| Compound | Symmetry | System | Theory | Remark | Result |
|---|---|---|---|---|---|
| a free-standing (-111) film of 6 cation layers cut from monoclinic (P21/c) Hf0.5Zr0.5O2 | - | Hf and Zr in alternate planes, bare, doped with 2 Dy for Hf and 1 O vacancy per 44 Å² cell, dopants in the second cation layer | r²SCAN+rVV10 | not checked against measurements; includes a move of the O vacancy to the surface | dopant-induced mean bond-vector change of cation layer 1 (layers counted from the face near the dopants) 0.80 Å; dopant-induced mean bond-vector change of cation layer 2 (layers counted from the face near the dopants) 0.48 Å; dopant-induced mean bond-vector change of cation layer 3 (layers counted from the face near the dopants) 0.24 Å; dopant-induced mean bond-vector change of cation layer 4 (layers counted from the face near the dopants) 0.12 Å; dopant-induced mean bond-vector change of cation layer 5 (layers counted from the face near the dopants) 0.06 Å; dopant-induced mean bond-vector change of cation layer 6 (layers counted from the face near the dopants) 0.05 Å |
| clean Ag(111) | - | ordered monolayer of the carboxylic acid C13H23F3O2 (R-COOH → RCOO* + ½ H2, R = 12,12,12-trifluorododecyl), 3.47 molecules/nm², 1 per cell | optB88-vdW on rev-vdW-DF2 geometries | this kind of calculation missed its lab check; such changes were mostly too negative; noisy by about 0.05 eV | overlayer-induced change in work function ΔW 0.48 eV |
| thermal ALD of NiAl on Al-terminated NiAl(100) from Ni(iPr-dad)2, then Al(CH3)2Cl, then H2 | - | doses: 10 Pa for 2 s then 100 Pa for 10 s then 100 Pa for 10 s, with 5 s purges, iPr-dad: 1,4-diisopropyl-1,4-diazabutadiene | a mean-field microkinetic model on rev-vdW-DF2 (worse than guessing on published processes) | this model missed its lab check; the model has no sink for the precursor's carbon, so any that stays limits growth; some by-products' volatility is assumed; saturation is unsure, as dense layers rebuild the surface; no growth of NiAl, with solid C favoured; that may be false, as this functional puts deposition too far uphill | net Al atom uptake per ALD cycle at 100 °C 0.00 atoms/nm²; net Ni atom uptake per ALD cycle at 100 °C 0.00 atoms/nm²; net Al atom uptake per ALD cycle at 200 °C 0.00 atoms/nm²; net Ni atom uptake per ALD cycle at 200 °C 0.00 atoms/nm² |
| β-gallium sesquioxide | - | Ca–F defect pair (Ca_{Ga}–F_{O}), charge +1, spin 1/2, on the O site with 3 Ga at a mean 1.91 Å and the Ga site with 6 O at a mean 2.00 Å, about C1 symmetry, nucleus: O with 3 Ga at 1.84 to 1.97 Å, 2.79 Å from the atom with the most spin | PBEsol on HSE06 geometries | - | isotropic ¹⁷O hyperfine constant A_iso -10.7 MHz; anisotropic part b of the ¹⁷O hyperfine interaction (A∥ = a_iso + 2b) -18.3 MHz; nuclear quadrupole coupling constant of ¹⁷O 3.15 MHz; site spin magnetisation (Voronoi-cell integration) 0.117 electrons |
| amorphous Ga-Zn oxide (Ga:Zn = 5:1) | - | Ga atom (with a share of the trapped electrons; neighbours O at 1.84, 1.90 and 1.91 Å; nearest metal Ga at 2.44 Å; 4.29 Å from the defect) at interstitial H (charge -1; as a hydroxyl; nearest metals Ga at 2.2 Å, Zn at 2.5 Å, Ga at 2.5 Å, Ga at 2.7 Å and Ga at 3.1 Å) | HSE06 on r²SCAN geometries | such values missed their lab check; a learned potential made the glass; metals trap two of the electrons; includes a lasting rearrangement of the glass | gallium-71 quadrupolar coupling C_Q -27.4 MHz; quadrupole asymmetry parameter η 0.04 |
| rhodium monosilicide (RhSi) | #62 | vacancy-assisted Ir migration, replacing rhodium, paired with a rhodium vacancy, b the shortest and c the longest axis | PBEsol on r²SCAN geometries | not checked against measurements | solute–vacancy binding energy (positive = attractive) 0.11 eV |
| the product complex of the gas-phase abstraction Ru(Me-amd)2(CO)2 + OH → Ru(CH3NC(CH3)NCH2)(Me-amd)(CO)2 + H2O | - | doublet; Me-amd: N,N'-dimethylacetamidinate | r²SCAN-D4//ωB97X-D3(BJ) | not checked against measurements | enthalpy relative to the separated reactants at 298 K -167.9 kJ mol⁻¹ |
| amorphous InGaZnO_x (In/Ga/Zn molar ratio 1/1/2) | - | Zn atom (bonded to 4 O; to 5 O without the defect; 2.56 Å from the defect) at an O vacancy holding two H (charge 0; as two H on metals; the missing O was bonded to 2 In and 2 Zn; nearest metals Zn at 1.8 Å, In at 2.2 Å, In at 2.4 Å, Zn at 2.6 Å and Ga at 3.3 Å) | LAK on r²SCAN geometries | such values missed their lab check; a learned potential made the glass | C_Q(⁶⁷Zn) 20.2 MHz |
| SiO2/Si(111) | - | Si atom (bonded to 3 O at 1.62 to 1.65 Å and 1 Si at 2.33 Å; 1.5 Å from the defect's centre; 1.7 Å into the amorphous SiO2 from the interface) at an O vacancy (charge 0; 2.5 Å into the amorphous SiO2 from the interface) in a stack | HSE | one small model of the interface | net charge on Si from ground-state IAO population analysis 1.38 e |
| amorphous InGaZnO_x (In/Ga/Zn molar ratio 2/1/2) | - | O atom (bonded to 1 In and 2 Ga at 1.83 to 2.18 Å), defect-free, melt-quenched sample 5 | HSE06 on r²SCAN geometries | such values missed their lab check; a learned potential made the glass | C_Q (e²qQ/h) of ¹⁷O 5.26 MHz |
| H interstitial in amorphous In-Hf-Zn-O (In:Hf:Zn = 3:1:2) | - | local coordination 2 In, mean of 3 sites | HSE | a learned potential made the glass; not checked against measurements; in r2SCAN it would probably ionise first at some sites | smallest single-jump barrier for metal-bonded H to form a hydroxyl group, charge state -1 1.00 eV |
| amorphous InGaZnO_x (In/Ga/Zn molar ratio 2/1/3) | - | O atom (bonded to 2 Ga and 1 Zn; 3.10 Å from the defect) at interstitial H (charge +1; as a hydroxyl; nearest metals Ga at 2.5 Å, In at 2.5 Å, Ga at 2.8 Å, Zn at 2.9 Å and In at 2.9 Å) | LAK on r²SCAN geometries | such values missed their lab check; a learned potential made the glass | C_Q (e²qQ/h) of ¹⁷O 5.47 MHz |
| Si(100)-(2×1), with one F on each dimer atom | - | etch step F(g) → F (on its neighbour Si), with none of the surface's bonds parted (the first reaction of F• near the C-Si back bond of (*Si)2(*SiF)CF; C in place of the reacting Si atom), 1.18 nm² cell | RPBE//r²SCAN+rVV10 | not checked against measurements; a structure isn't fully relaxed; its electronic state is in doubt | reaction energy from the separated reactants to the product -3.21 eV |
| reaction Ru(dmbd)(CO)3* → Ru(CH3C(CH2)C(CH2)CH2)(CO)3* + H* on Al-terminated RuAl(100) precovered with 6.2 CH3 per nm² | - | 1.61 nm² cell, dmbd: 2,3-dimethylbutadiene | rev-vdW-DF2 | this method missed its lab check on clean surfaces' barriers; the barrier may be too high, as the path starts above the reactants' lowest state | Ea from the adsorbed reactant 2.06 eV; TS energy vs. gas-phase reactant 1.42 eV |
| gas-phase dissociative ionization e⁻ + MnCp(CO)(N2) → MnCp(N2) + CO⁺ + 2 e⁻ | - | - | ωB97M-V//ωB97X-D3(BJ) | not checked against measurements; a ground state's spin is unsure | reaction threshold energy from thermochemistry at 0 K 15.17 eV |
| tetragonal germanium(IV) oxide | - | vacancy on the O sublattice, μ_tot(q = +2) = 0 μB, μ_tot(q = +1) = 1 μB | DD-r²SCAN | one charge is never the lowest (negative U); such barriers missed their lab check, and real ones can be far lower | Eb,p (classical, CC diagram, q = +1 before capture) 0.75 eV |
| polar Pca2₁ HfO2 containing Nd on 6.25% of cation sites together with compensating O-site vacancies on 1.56% of O sites | - | coherently strained (001) film, 0% biaxial, disorder represented by one Hf30Nd2O63 quasirandom cell, single ferroelectric domain, 1-axis long, 3-axis parallel to the fluorite-referenced polarization | GGA-PBEsol | not checked against measurements | elastic stiffness constant C11 359 GPa; elastic stiffness constant C22 369 GPa; elastic stiffness constant C33 366 GPa; elastic stiffness constant C23 124 GPa; elastic stiffness constant C13 113 GPa; elastic stiffness constant C12 142 GPa |
| low quartz (silicon(IV) oxide) | - | Mg–Li defect pair (Mg_{Si}–Li_{i}), μ_tot(q = +1) = 2 μB, μ_tot(q = 0) = 1 μB | DD-r²SCAN | the spin is unsure; such values missed their lab check | vertical emission energy for radiative electron capture at charge state +1 6.03 eV; E_abs for electron photoemission to the conduction band from q = 0 (vertical) 9.16 eV; vertical emission energy for radiative capture of a hole by the defect in charge state 0 1.42 eV; vertical hole photoionization energy of the defect in charge state +1 4.55 eV |
| monoclinic zirconium(IV) oxide | - | Re atom occupying a Zr lattice site, q = +3 | r²SCAN | such values missed their lab check, which had only other elements | initial-state Zr 3d BE shift vs. pristine bulk (one atom, 3.4 Å from defect center) 0.65 eV; initial-state chemical shift of the zirconium 3d binding energy with respect to the defect-free host, averaged over 2 atoms 3.5 Å from the defect centre (3rd of 3 environments at that distance in descending order of value) 0.44 eV; Zr 3d binding-energy shift from the defect-free crystal in the initial-state approximation (average of 2 atoms 3.5 Å from the defect center, 2nd highest shift of 3 distinct groups at that distance) 0.54 eV; Zr 3d binding energy shift from the defect-free crystal in the initial-state approximation, for one atom 3.5 Å from the defect centre (highest value of 3 site types at this distance) 0.61 eV; initial-state Zr 3d BE shift vs. pristine bulk (one atom, 3.6 Å from defect center) 0.51 eV; initial-state Zr 3d BE shift vs. pristine bulk (one atom, 4.0 Å from defect center) 0.69 eV |
| stibnite diantimony trisulfide | - | Re atom occupying a Sb lattice site, at the 4c position, 6 × S at ⟨d⟩ = 2.84 Å | DD-RSH-CAM | this charge state isn't settled | nearest-neighbour Re–S distance, charge state +5 2.15 Å; displacement of Re from the lattice site in charge state +5 0.37 Å; nearest-neighbour Re–S distance, charge state +3 2.37 Å; displacement of Re from the lattice site in charge state +3 0.32 Å; nearest-neighbour Re–S distance, charge state +1 2.25 Å; displacement of Re from the lattice site in charge state +1 0.47 Å |
| gas-phase formation of Si(OCH3)3(OCHO) and CH3OH from Si(OCH3)4 and HCOOH by protonolysis | - | - | transition-state theory with Eckart tunneling on PBE0-D3(BJ)//ωB97X-D3(BJ) | the same calculation in ωB97M-V missed its lab check on rates | log10 k at 100 °C (high-pressure limit, k in cm³ molecule⁻¹ s⁻¹) -21.5; log10 k at 200 °C (high-pressure limit, k in cm³ molecule⁻¹ s⁻¹) -20.3; log10 k at 300 °C (high-pressure limit, k in cm³ molecule⁻¹ s⁻¹) -19.4; log10 k at 400 °C (high-pressure limit, k in cm³ molecule⁻¹ s⁻¹) -18.8 |
| indium gallium oxide (amorphous, 1 In per 5 Ga) | - | O atom (of a hydroxyl; neighbours Ga at 1.99 Å (which has 5 O), Ga at 2.18 Å (6 O), In at 2.25 Å (6 O); H at 0.967 Å; 0.97 Å from the defect) at interstitial H (charge -1; as a hydroxyl; nearest metals Ga at 2.4 Å, Ga at 2.7 Å, In at 2.7 Å, Ga at 2.8 Å and In at 3.2 Å) | r²SCAN ΔSCF | a learned potential made the glass; it may ionize in a larger cell; metals trap two of the electrons, and in HSE06 such forms are almost never as stable as charge +1; without the cell's charged background, about 0.2 eV higher per unit of positive charge | oxygen 1s core-level binding energy minus its mean value in the film without defects 1.57 eV |
| Ag substituting for Si at the (011) twin boundary in MnP-type NiSi | - | 1.51 solute atoms per nm² | LAK + Landauer transport | the same calculation in r2SCAN missed its lab check on pure metals' clean boundaries; the solute hardly binds there; the solute's site lies off the boundary plane; may not be converged | ΔγGB (specific resistance change from the clean GB) 0.57 fΩ m²; specific resistance 2.45 fΩ m²; average electron reflection coefficient 57.8 %; Landauer conductance per unit cross-sectional area 0.2358 ×10¹⁵ S/m² |
| ZB indium monophosphide | - | Tc atom occupying an In lattice site, μ_tot(q = +2) = 2 μB, μ_tot(q = +1) = 1 μB | DD-r²SCAN + one-dimensional multiphonon theory with HSE06 coupling | other routes probably dominate; such values missed their lab check badly, and real capture can be far faster | σp (direct multiphonon, 300 K, q = +1) 2.2e-19 cm² |